formula, system, theory, remark, result
Si4O5N2/Si(001), "Si dangling bond (backed by three Si, a centre of the Pb family) with added NH2 near the interface, 0.9 Å deep in Si, measured from interface 1", HISS, "one site in one model; the site was built around H, so may be tight; a lower structure may be missing; not checked against measurements", "passivation reaction energy (negative if exothermic) exchanging atoms with N2 molecules and H2 molecules at a Fermi level at mid-gap of Si -1.09 eV; defect passivation energy with NH3 as the reactant and 1/2 H2 as the byproduct (Fermi energy at the center of the silicon bandgap, negative if exothermic) 0.13 eV"
"Si dangling bond with three Si back-bonds in the presence of added NH2, near the Al2O3/Si(001) interface", "0.9 Å deep in Si, interface 1, top Al2O3/Si(001) interface", HSE06 hybrid DFT, "one site in one model; the site was built around H, so may be tight; a lower structure may be missing; the passivant also bonds to other atoms; its depth differs with its charge; not checked against measurements", "passivation reaction energy (negative if exothermic) exchanging atoms with N2 molecules and H2 molecules at a Fermi level at mid-gap of Si -2.21 eV; defect passivation energy with NH3 as the reactant and 1/2 H2 as the byproduct (Fermi energy at the center of the silicon bandgap, negative if exothermic) -1.10 eV"
an O vacancy with added NH near the interface of amorphous HfO2 on amorphous In2O3, 0.6 Å into the amorphous In2O3 from interface 1, HSE06 hybrid DFT, one site in one model; a lower state of another sort isn't counted; a lower structure may be missing; the passivant doesn't stay bonded at the defect; includes a wider rearrangement of the stack; not checked against measurements, "passivation energy relative to N2 and H2 molecular reservoirs (negative = exothermic), E_F at midgap of amorphous In2O3 -0.83 eV; passivation reaction energy using NH3 as the source and giving off H2 (negative for exothermic), with E_F at mid-gap of amorphous In2O3 0.28 eV"